Simulation summary

Calculations on Sc2Zn (Pnma) with r2SCAN yield a permittivity at 633 nm (ε1) of -2.7 and a permittivity at 633 nm (ε2) of 15.
Calculations on LaRh6GeSi3 (P-6m2) with r2SCAN yield a mean Bader charge (La) of 1.58 e, a mean Bader charge (Rh) of -0.60 e, a mean Bader charge (Ge) of 0.46 e and a mean Bader charge (Si) of 0.52 e.
Calculations on Mg2Ag7Zn2 (Imm2) with r2SCAN yield a unscreened plasma energy of free electrons of 6.85 eV, a least unscreened plasma energy over polarisations of 6.05 eV, a lowest plasmon of 7.31 eV, a plasmonic quality −ε1/ε2 at 633 nm of 2.9, a sunlight absorbed by an opaque piece of 16 % and a daylight through a 10 nm film of 37 %.
With r2SCAN, we obtain for Ni4Pt3 (R3) a mean Bader basin volume (Ni) of 10.4 Å³ and a mean Bader basin volume (Pt) of 16.1 Å³.
Calculations on Rb2VF5 (P4/mmm) with r2SCAN+U yield a mean Bader basin volume (Rb) of 25.5 Å³, a mean Bader basin volume (V) of 7.6 Å³ and a mean Bader basin volume (F) of 15.7 Å³.
Calculations on BaMgIrSi (P4/nmm) with r2SCAN yield a field gradient Vzz (Ba) of -12.2 ×10²¹ V/m², a field gradient's asymmetry (Ba) of 0.00, a quadrupole coupling size (Ba) of 69.7 MHz, a highest NQR line (Ba) of 34.9 MHz, a field gradient Vzz (Mg) of 0.53 ×10²¹ V/m² and a field gradient's asymmetry (Mg) of 0.00.
With r2SCAN, we obtain for K2UZrS4 (P2/m) a states at Fermi level with spin-orbit coupling of 0.50 per eV per atom.
Calculations on Ca2ScAlSe5 (Cmc21) with r2SCAN yield an elastic constant (C11) of 111 GPa, an elastic constant (C12) of 25.9 GPa, an elastic constant (C13) of 20.8 GPa, an elastic constant (C22) of 74.4 GPa, an elastic constant (C23) of 39.3 GPa and an elastic constant (C33) of 55.2 GPa.
With r2SCAN+rVV10, we obtain for K6Te2Se (Immm) an electron density of states mass of 0.32 m_e, an effective density of conduction states at 300 K of 4.5e+18 per cm³, a distance to the next conduction band of 0.99 eV, a hole mass of 15 m_e, a hole density of states mass of 22 m_e and an effective density of valence states at 300 K of 2.6e+21 per cm³.
With r2SCAN+U, we obtain for Sr5Pu3O12 (Amm2) a mean Bader basin volume (Sr) of 16.8 Å³, a mean Bader basin volume (Pu) of 15.7 Å³ and a mean Bader basin volume (O) of 15.3 Å³.
Calculations on CsRbPaO4 (I4mm) with HSE06 yield a calculated least direct gap of 0.84 eV.
With r2SCAN, we obtain for TaNbCrFe (F-43m) a colour CIELAB (L*) of 84, a colour CIELAB (a*) of -1, a colour CIELAB (b*) of 4 and a colour CIELAB (C*) of 4.
With r2SCAN, we obtain for Ag5Au6Al (Cmmm) a states at the Fermi level of 0.28 per eV per atom.
Calculations on Rb2NpCl8 (C2/m) with r2SCAN+U yield a nearest neighbours (Cl–Cl) of 2.00 Å, a nearest neighbours (Np–Cl) of 2.61 Å and a nearest neighbours (Rb–Cl) of 3.26 Å.
Calculations on Cs3Au3Ga (C2/m) with r2SCAN yield an electrons per atom (filled shells, Ga 4p) of 2.3 and a band centre from the Fermi level (filled shells, Ga 4p) of -2.74 eV.
With r2SCAN+U, we obtain for Ag3MnCl2F6 (C2/m) a volume of 15.8 Å³ per atom.
With r2SCAN, we obtain for Ta4Ir5Ga (Pmmm) an electrons per atom (filled shells, Ta 5d) of 3.9, a band centre from the Fermi level (filled shells, Ta 5d) of -3.14 eV, an electrons per atom (filled shells, Ir 5d) of 7.9, a band centre from the Fermi level (filled shells, Ir 5d) of -3.46 eV, an electrons per atom (filled shells, Ga 4s) of 1.1 and a band centre from the Fermi level (filled shells, Ga 4s) of -7.84 eV.
Calculations on K3Cr(AsO4)2 (P-3m1) with r2SCAN+U yield a nearest neighbours (As–O) of 1.64 Å, a nearest neighbours (Cr–O) of 2.00 Å and a nearest neighbours (K–O) of 2.53 Å.
Calculations on C12H10Cu3N36O2 (P-1) with r2SCAN+rVV10 yield a mean field temperature of 27 K and a Curie Weiss temperature of -36 K.
Calculations on ZnVF5 (C2/c) with r2SCAN+U yield a net moment of 0.00 μB per atom.
With r2SCAN, we obtain for Y6Ir5Au (Immm) a calculated band gap of 0.00 eV.
Calculations on MgFe2(PO4)2 (C2/c) with r2SCAN+U yield an energy of formation of -2.38 eV per atom.
Calculations on Li4Ag4Au (I4/mmm) with r2SCAN yield a mean Bader charge (Li) of 0.86 e, a mean Bader charge (Ag) of -0.54 e and a mean Bader charge (Au) of -1.28 e.
Calculations on Rb3Tm2Cu4Br13 (Pn-3) with r2SCAN+rVV10 yield an energy of formation of -1.46 eV per atom.